Computed values

Task: estimate the DFT-r2SCAN result for a Ga atom (bonded to 4 O at 1.83 to 1.90 Å) in Ga-Zn-O in the amorphous phase (Ga:Zn at. ratio 5:1) (no defects, quench #4) (remark: such values missed their lab check; a learned potential made the glass).
Answer: ⁷¹Ga QCC (C_Q) 27.0 MHz and quadrupolar asymmetry parameter ηQ 0.53

Task: estimate the DFT-r2SCAN result for a Ga atom (bonded to 4 O; 3.66 Å from the defect) at an O vacancy (charge 0; the missing O was bonded to 2 Ga and 1 Zn; nearest metals Ga at 1.2 Å, Ga at 1.5 Å, Zn at 2.7 Å, Ga at 3.5 Å and Zn at 3.6 Å) in Ga-Zn-O in the amorphous phase (Ga:Zn at. ratio 2:1) (remark: such values missed their lab check; a learned potential made the glass; includes a lasting rearrangement of the glass).
Answer: ⁷¹Ga QCC (C_Q) -12.6 MHz and quadrupolar asymmetry parameter ηQ 0.42